Simulation summary

crystal & space group & case & functional & remark & result \\
\hline
Sc$_3$Ni$_2$Ga & P4/mmm, no. 123 & - & HSE06 & - & lowest ω$_{opt}$(Γ) (< 0 if imaginary) 96.20 cm⁻¹ \\
TiV2N & P4/nmm & - & HSE06 & - & lowest ω$_{opt}$(Γ) (< 0 if imaginary) 73.79 cm⁻¹ \\
HfZrSi2 & Amm2 & - & PET-OMAD-S (machine-learned potential) & - & lowest ω$_{opt}$(Γ) (< 0 if imaginary) 131.8 cm⁻¹ \\
ordered Sn$_{0.4}$Si$_{0.2}$Ge$_{0.4}$ & R3m, no. 160 & - & r2SCAN & - & lowest ω$_{opt}$(Γ) (< 0 if imaginary) 33.12 cm⁻¹ \\
TiPdGe & P$\bar{6}$2m, no. 189 & under uniaxial strain of -1% in the [11$\bar{2}$0] direction & PET-OMat-S (machine-learned potential) & - & lowest ω$_{opt}$(Γ) (< 0 if imaginary) 70.08 cm⁻¹ \\
YAgO & P4/nmm, no. 129 & - & HSE06 & - & lowest ω$_{opt}$(Γ) (< 0 if imaginary) 45.54 cm⁻¹ \\
YCr$_2$GeSi & I4mm, no. 107 & - & HSE12s & not the ground state; doubtful & lowest ω$_{opt}$(Γ) (< 0 if imaginary) 139.7 cm⁻¹ \\
KHfO3 & C2/m & - & HSEsol+SOC & - & lowest ω$_{opt}$(Γ) (< 0 if imaginary) 96.12 cm⁻¹ \\
ordered Ga$_{0.75}$Al$_{0.25}$As$_{0.5}$Sb$_{0.5}$ & Cmm2, no. 35 & - & PET-OMAD-S (machine-learned potential) & - & lowest ω$_{opt}$(Γ) (< 0 if imaginary) 60.72 cm⁻¹; isotropic average of the lattice thermal conductivity tensor at 300 K 20.41 W/mK; orientation-averaged phonon thermal conductivity at 300 K for isotopically pure material 20.70 W/mK \\
B$_2$AsN & P$\bar{4}$m2, no. 115 & - & LDA & - & lowest ω$_{opt}$(Γ) (< 0 if imaginary) 312.3 cm⁻¹ \\
Ti2ZnN & P63/mmc & - & SOGGA & - & lowest ω$_{opt}$(Γ) (< 0 if imaginary) 85.18 cm⁻¹ \\
HfTaWMo & Pmmm, no. 47 & - & r2SCAN & - & lowest ω$_{opt}$(Γ) (< 0 if imaginary) 115.1 cm⁻¹; λ$_{ep}$ 0.874; mean free path of electrons at 300 K 4.131 nm \\
RaAu2Cl6 & Immm & - & r2SCAN & - & lowest ω$_{opt}$(Γ) (< 0 if imaginary) 10.91 cm⁻¹ \\
Ti$_2$Zr$_3$WC$_3$ & P3m1, no. 156 & - & PET-OMAD-S (machine-learned potential) & - & lowest ω$_{opt}$(Γ) (< 0 if imaginary) 37.43 cm⁻¹ \\
ScIr$_2$Ga$_4$ & R$\bar{3}$m, no. 166 & - & SevenNet-0 (machine-learned potential) & - & lowest ω$_{opt}$(Γ) (< 0 if imaginary) 53.61 cm⁻¹ \\
NaHgSbO$_4$ & I$\bar{4}$, no. 82 & - & MACE-MPA-0 (machine-learned potential) & doubtful: it relaxed to a cell whose proportions differ from the given one's by over 8% & lowest ω$_{opt}$(Γ) (< 0 if imaginary) 45.88 cm⁻¹ \\
Ba$_2$AlTaO$_6$ & P4/mmm, no. 123 & - & SevenNet-0 (machine-learned potential) & - & lowest ω$_{opt}$(Γ) (< 0 if imaginary) 91.94 cm⁻¹ \\
ordered InSb$_{0.5}$P$_{0.5}$ & P$\bar{4}$m2, no. 115 & - & LDA & - & lowest ω$_{opt}$(Γ) (< 0 if imaginary) 44.26 cm⁻¹ \\
Zr$_2$SiP$_3$ & P$\bar{4}$m2, no. 115 & - & PBEsol & - & lowest ω$_{opt}$(Γ) (< 0 if imaginary) 97.55 cm⁻¹ \\
SrMn$_2$Sb$_2$ & P$\bar{3}$m1, no. 164 & - & PBEsol & not the ground state & lowest ω$_{opt}$(Γ) (< 0 if imaginary) 30.87 cm⁻¹ \\
KSnS$_3$ & P$\bar{1}$, no. 2 & - & r2SCAN & - & lowest ω$_{opt}$(Γ) (< 0 if imaginary) 59.92 cm⁻¹ \\
ordered GaAs$_{0.8}$Sb$_{0.2}$ & Imm2, no. 44 & - & GFN1-xTB (tight binding) & - & lowest ω$_{opt}$(Γ) (< 0 if imaginary) 34.99 cm⁻¹ \\
W$_2$AlC & P6$_3$/mmc, no. 194 & -2.25% biaxial strain parallel to (10$\bar{1}$0) & PET-MAD-S 1.6 (machine-learned potential) & - & lowest ω$_{opt}$(Γ) (< 0 if imaginary) 58.55 cm⁻¹ \\
CdZn4S3Se2 & R3m & on the lattice of MgZn4S3Se2 & r2SCAN & - & lowest ω$_{opt}$(Γ) (< 0 if imaginary) 34.44 cm⁻¹; ε$_∞$ (isotropic average) 5.814; directionally averaged long-wavelength refractive index 2.411 \\
ordered AgSn$_{0.5}$Ge$_{0.5}$Te$_2$ & Fmm2, no. 42 & - & PBEsol & - & lowest ω$_{opt}$(Γ) (< 0 if imaginary) 25.51 cm⁻¹ \\
Ge7Si3 & R3m & +0.8% biaxial strain in the (11-20) plane & PBEsol & - & lowest ω$_{opt}$(Γ) (< 0 if imaginary) 50.42 cm⁻¹ \\
Hf2MnVPt4 & Cmmm & - & r2SCAN & - & lowest ω$_{opt}$(Γ) (< 0 if imaginary) 74.28 cm⁻¹ \\
HfPt2Se5Te & P3m1 & - & r2SCAN+D3(BJ) & - & lowest ω$_{opt}$(Γ) (< 0 if imaginary) 19.94 cm⁻¹ \\
Ca$_2$AuZn$_2$ & Immm, no. 71 & - & HSE06 & - & lowest ω$_{opt}$(Γ) (< 0 if imaginary) 55.86 cm⁻¹ \\
ZrNbN$_2$ & Pmma, no. 51 & - & PBEsol & - & lowest ω$_{opt}$(Γ) (< 0 if imaginary) 152.3 cm⁻¹; λ$_{ep}$ 0.472; mean free path of electrons at 300 K 5.071 nm \\
L12 HfPt$_3$ & Pm$\bar{3}$m, no. 221 & -2.25% equibiaxial strain in (001), other strain components zero & SG4 & - & lowest ω$_{opt}$(Γ) (< 0 if imaginary) 128.0 cm⁻¹ \\
K2AcLaTe4 & P2/m & - & r2SCAN+D3(BJ) & - & lowest ω$_{opt}$(Γ) (< 0 if imaginary) 41.74 cm⁻¹; ε$_∞$ (isotropic average) 5.446; directionally averaged long-wavelength refractive index 2.334 \\